{"compound": "amorphous MoO3 with 4.1 OH per nm² (a model of molybdenum's native oxide)", "system": "reaction O-H* + HfCp(OMe)3 → O-Hf(C5H5)(OMe)2* + MeOH (HfCp(OMe)3 = (cyclopentadienyl)trimethoxohafnium), 1.46 nm² cell", "method": "HSE06-D3(BJ)//r2SCAN+rVV10", "remark": "not checked against measurements; one patch of a glass that a learned potential made", "reaction energy (from the separated reactants to the separated products) [eV]": -1.17, "reaction energy (from the separated reactants to the separated products, with the surface annealed) [eV]": -1.20}